We ran HSE06 on r²SCAN+rVV10 geometries on a free-standing (001) film of 2 cation layers cut from brookite (Pbca) TiO2 (indexed on a 9.2 × 5.4 × 5.1 Å cell, bare) (remark: not checked against measurements; the film left that phase as it relaxed, and what it became depends on the search; these methods wrongly put other TiO2 phases below rutile) and found that its relative energy with respect to the bulk rutile phase (P42/mnm) is 349.1 meV per cation. When bis(ethylcyclopentadienyl)ruthenium adsorbed on a full inhibitor layer of trimethoxy(propyl)silane (bound by Si(nPr)(OMe)3 + H* → SiC5H13O2* + CH4O; 1.6 per nm²) on a-Ta₂O₅ (4.7 OH/nm²) (1.27 nm² supercell) is calculated with transition-state theory on rev-vdW-DF2//r²SCAN+rVV10 (remark: not checked against measurements; one patch of a glass that a learned potential made; the slab has a lower form; with estimated vibrations), the Arrhenius activation energy Ea,des for desorption of the intact molecule, T = 250 °C is 0.73 eV, the common logarithm of k_des in s⁻¹ for the molecularly adsorbed species leaving intact at 150 °C is 9.5, the common logarithm of k_des in s⁻¹ for the molecularly adsorbed species leaving intact at 250 °C is 11.2 and the common logarithm of k_des in s⁻¹ for the molecularly adsorbed species leaving intact at 350 °C is 12.3. When a single Rh adatom at an A step (with a square microfacet), with Ru in every second site of its edge, of Rh(111) is calculated with PBEsol (remark: the added element's arrangement is assumed), the minimum Rh distance at the step's foot is 2.50 Å, the net Bader charge at the bottom of the step is -0.04 e and the absolute value of the Hirshfeld magnetic moment at the step's foot is 0.00 μB. When formation of cyclo[CH(SiH)CHCHCHCH]* and H* from cyclo[CH(SiH₂)CHCHCHCH]* on the NiSi(111) facet with Ni/Si termination is calculated with rev-vdW-DF2 (remark: not checked against measurements), the reaction energy with each species adsorbed separately is -0.31 eV. We ran r²SCAN on interstitial hydrogen adjacent to a vacant magnesium site in MgO (charge -1, C4v symmetry, atom: the defect's H, with 1 O as neighbours) and found that its H···O distance to the nearest acceptor that the O–H bond points toward is 2.44 Å, its D···A distance (O–H···O, nearest acceptor faced by the bond) is 2.99 Å and its O–H···O bond angle for the closest acceptor that O–H points towards is 115 degrees. When gaseous MoCl3(NEt2) (name: trichloro(diethylamido)molybdenum) is calculated with ωB97X-D3(BJ), the ZPE correction is 3.924 eV. When the reaction C3H9OSi* + H2O → C3H10OSi + OH* at a full inhibitor layer of (diethylamino)trimethylsilane (bound by SiMe3(NEt2) + H* → SiC3H9* + C4H11N; 2.5 per nm²) on amorphous HfO2 with 6.7 OH per nm² (1.19 nm² cell, gas at 10 Pa) is calculated with transition-state theory on optB88-vdW//r²SCAN+rVV10 (remark: r2SCAN+rVV10 missed its lab check on layers' densities and losses; one patch of a glass that a learned potential made), the Arrhenius activation energy of the reaction from the adsorbed state at 250 °C is 0.77 eV, the log k (base 10, k in s⁻¹) for the surface reaction from the adsorbed state at 250 °C is 4.6, the log10 of the reverse rate constant in s⁻¹ at 250 °C is 12.3 and the log10 of the reaction probability per surface collision at 250 °C is -4.5. We ran ωB97M-V/SMD//B3LYP-D4 on the first transition state in the aqueous oxidation of the Ge-Si bond of Ge(SiH3)(OH)2-SiH3 (a cluster model of SiGe) by H2O2 with NH3 (3 further explicit waters, etchant at 1 mol/L, its parts already together, multistep oxidation; at this point: Si-O forms and H transfer) and found that its Ge-Si WBO (bond to leaving group) is 0.94, its IAO-derived charge of the germanium center is 0.84 e and its IAO atomic charge on the departing Si atom is 0.46 e.